First-principles data

ZnTe [P42/mnm] was studied in DFT-PBEsol, where its heat of formation equals -0.3 eV per atom. Experimentally, ZnTe (zincblende (B3), F-43m) has a formation enthalpy of -120 kJ/mol (298 K).
LiSr4TaNb2O12 [I4/mmm] was studied in MACE-MPA-0 (machine-learned potential), where its maximum zone-centre vibrational frequency of the computational cell equals 830.4 cm^-1.
The (100) surface of LiAg3Cl4 [I-42m] (14.5 Å thick) was studied in WC, where its EA equals 5.2 eV.
Within DFT-r2SCAN, a (10-10)-oriented film of Zr8NO2 (~12 Å thick, indexed on the ordered crystal's axes, outermost O replaced by S) is found to have a mean density of states in a window of roughly ±0.2 eV centred on EF of 0.823 states/eV per atom.